{"compound": "CH3 adsorbed on Ir(111) precovered with 7.8 CO per nm²", "system": "1.03 nm² cell", "method": "rev-vdW-DF2", "remark": "the layer rearranges into a higher form than its reference, and a lower one may exist", "shortest C-Ir distance (adsorbate C, surface Ir) [Å]": 2.14, "adsorbate C–H bond length [Å]": 1.10}